Formula	System	Theory	Remark	Result
Si3Ge (P-4m2) with Bi on 12.5% of the Ge sites (1.5×10²¹ cm⁻³)	ordered alloy, periodic array of neutral dopants, at the undoped r2SCAN lattice, no spin-orbit coupling	TASK on r²SCAN geometries	not checked against measurements	band velocity at the Fermi surface normalized to the undoped band's (corrected for the dopant array's band folding) 1.04; spectral weight retained by the unfolded band at E$_{F}$ 87 %; Bi-derived fraction of the band at the Fermi level E$_{F}$ 11 %; wavefunction weight of the undoped band on the replaced atom at k$_{F}$ 4.5 %
SiGe (F-43m) with B on 3.12% of the Ge sites (7.3×10²⁰ cm⁻³)	ordered alloy, periodic array of neutral dopants, at the undoped r2SCAN lattice, no spin-orbit coupling	TASK on r²SCAN geometries	not checked against measurements	band velocity at the Fermi surface normalized to the undoped band's (corrected for the dopant array's band folding) 0.99; spectral weight retained by the unfolded band at E$_{F}$ 98 %; B-derived fraction of the band at the Fermi level E$_{F}$ 1.5 %; wavefunction weight of the undoped band on the replaced atom at k$_{F}$ 1.9 %
β-Ga$_{2}$O$_{3}$ (space group C2/m) doped with 3.2×10²¹ cm⁻³ Nb (8.33% substitution on the Ga sublattice)	ordered neutral dopants, site CN = 6 (O neighbors), undoped-host lattice (r2SCAN), site sym. m, w/o SOC	HSE06 on r²SCAN geometries	not checked against measurements	CB group velocity divided by that of the pristine host, corrected for supercell folding and taken at the level one electron per impurity atom would reach 0.86; spectral weight of the unfolded conduction band at the level corresponding to one electron per dopant 72 %; projection of the conduction band onto Nb atoms at the Fermi energy for one electron per dopant atom 14 %; replaced-atom character of the undoped conduction band at the energy corresponding to a filling of one electron per dopant 4.1 %
3C-SiC (space group F-43m) with 1.56% of the C atoms replaced by N (7.6×10²⁰ cm⁻³)	periodic dopants in charge state q = 0, undoped lattice parameters from r2SCAN, w/o SOC	DFT-r2SCAN	not checked against measurements	band velocity at the Fermi surface normalized to the undoped band's (corrected for the dopant array's band folding) 1; spectral weight retained by the unfolded band at E$_{F}$ 97 %; N-derived fraction of the band at the Fermi level E$_{F}$ 1.3 %; wavefunction weight of the undoped band on the replaced atom at k$_{F}$ 0.4 %
Si3Ge (P-4m2) with Ga on 12.5% of the Ge sites (1.5×10²¹ cm⁻³)	ordered alloy, periodic array of neutral dopants, at the undoped r2SCAN lattice, no spin-orbit coupling	HSE06 on r²SCAN geometries	not checked against measurements	band velocity at the Fermi surface normalized to the undoped band's (corrected for the dopant array's band folding) 1.01; spectral weight retained by the unfolded band at E$_{F}$ 85 %; Ga-derived fraction of the band at the Fermi level E$_{F}$ 8.9 %; wavefunction weight of the undoped band on the replaced atom at k$_{F}$ 4.2 %
2H-MoSe$_{2}$ (P63/mmc) with a substitutional Re_Mo density of 5.0×10²⁰ cm⁻³ (3.12% of the Mo sublattice)	bulk layered structure, periodically repeated neutral impurities, r2SCAN+rVV10 lattice of the pure host, spin-orbit coupling not included	TASK on r²SCAN+rVV10 geometries	not checked against measurements; its carriers are neither clearly free nor bound	CB group velocity divided by that of the pristine host, corrected for supercell folding and taken at the level one electron per impurity atom would reach 0.98; spectral weight of the unfolded conduction band at the level corresponding to one electron per dopant 73 %; projection of the conduction band onto Re atoms at the Fermi energy for one electron per dopant atom 10 %; replaced-atom character of the undoped conduction band at the energy corresponding to a filling of one electron per dopant 2.4 %
β-Ga$_{2}$O$_{3}$ (space group C2/m) doped with 1.6×10²¹ cm⁻³ Ge (4.17% substitution on the Ga sublattice)	ordered neutral dopants, site CN = 4 (O neighbors), undoped-host lattice (r2SCAN), site sym. m, w/o SOC	DFT-r2SCAN	not checked against measurements; another form is close in energy, and other methods may prefer it	band velocity at the Fermi surface normalized to the undoped band's (corrected for the dopant array's band folding) 1; spectral weight retained by the unfolded band at E$_{F}$ 94 %; Ge-derived fraction of the band at the Fermi level E$_{F}$ 5.9 %; wavefunction weight of the undoped band on the replaced atom at k$_{F}$ 2.0 %
tetragonal SnO$_{2}$ (P42/mnm) doped with 5.7×10²⁰ cm⁻³ Ge (2.08% of the Sn sites)	periodic dopants in charge state q = 0, undoped lattice parameters from r2SCAN, w/o SOC	DFT-r2SCAN	not checked against measurements	CB group velocity divided by that of the pristine host, corrected for supercell folding and taken at the level one electron per impurity atom would reach 1; spectral weight of the unfolded conduction band at the level corresponding to one electron per dopant 99 %; projection of the conduction band onto Ge atoms at the Fermi energy for one electron per dopant atom 1.4 %; replaced-atom character of the undoped conduction band at the energy corresponding to a filling of one electron per dopant 1.1 %